Computed values

When a Ge DB (three Ge back bonds) with the DB atom replaced by Sb near the GeO2/Ge(001) interface (1.4 Å into the Ge from interface 2) is calculated with r2SCAN meta-GGA (remark: one site in one model; not checked against measurements), the passivation reaction energy (negative if exothermic) exchanging atoms with rhombohedral Sb and Ge (Fermi level at mid-gap of Ge) is -0.57 eV.
We ran HISS on Sb replacing the dangling-bond Ge (backed by two Ge and one O) near HfO2 on Ge(001) (0.3 Å into the Ge from interface 2, the lower (001) face of Ge against HfO2) (remark: one site in one model; not checked against measurements) and found that its passivation reaction energy (negative if exothermic) exchanging atoms with rhombohedral Sb and Ge (Fermi level at mid-gap of Ge) is -0.61 eV.